Within r²SCAN, an O atom (bonded to 2 In, 1 Ga and 1 Zn; to 3 In, 1 Ga and 1 Zn without the defect; 2.87 Å from the defect) at an O vacancy (charge 0; the missing O was bonded to 3 In and 1 Ga; nearest metals In at 1.8 Å, In at 2.0 Å, In at 2.2 Å, Ga at 2.4 Å and Ga at 3.3 Å) in InGaZnO4 in the amorphous phase (remark: such values missed their lab check; a learned potential made the glass) is found to have an electric quadrupole coupling constant C_Q of the O-17 nucleus of 1.22 MHz and an EFG tensor asymmetry of 0.85.